crystal; space group; method; result; measured
ordered ScGa0.5Al0.5O3; Cm; DFT (LDA); "density 4.614 g/cm³; mean distance to the nearest neighbour 1.897 Å; lattice constant a 11.46 Å; lattice constant b 3.073 Å; lattice constant c 5.790 Å; β of the conventional cell 94.24 °"; -
Hg2Na3; P4/mbm; DFT (PBE); "density 5.305 g/cm³; mean distance to the nearest neighbour 3.155 Å; lattice constant a 8.443 Å; lattice constant c 4.129 Å; mean distance from the Na site to its first shell of neighbours 3.260 Å"; Hg2Na3 (Hg2Na3 type, P42/mnm): density 5.66 g/cm³ (X-ray density from lattice parameters)